Simulation summary

reaction Ru(Me-amd)2(CO)2* → Ru(Me-amd)2(CO)* + CO* on Ru(0001), Me-amd: N,N'-dimethylacetamidinate; rev-vdW-DF2 (remark: the barrier may be far too high, as the path may not begin at the reactant's lowest pose); TS Ru···C distance (bond cleavage) 2.19 angstrom; ν‡ (magnitude of the imaginary frequency, fixed slab) 41 cm⁻¹; ZPVE correction to the forward barrier height -0.04 eV
reaction Ru(CO)4* → Ru(CO)3* + CO* on Ru/Si-terminated CsCl-type RuSi(110) precovered with 5.1 Cl per nm², 0.97 nm² cell; rev-vdW-DF2 (remark: the barrier may be too high, as the path starts above the reactants' lowest state; the saddle has no imaginary mode on a rigid slab; the layer rearranges into a higher form than its reference, and a lower one may exist); TS Ru···C distance (bond cleavage) 2.38 angstrom; net Bader charge on the adsorbate in the activated complex -0.48 e; ZPVE correction to the forward barrier height -0.01 eV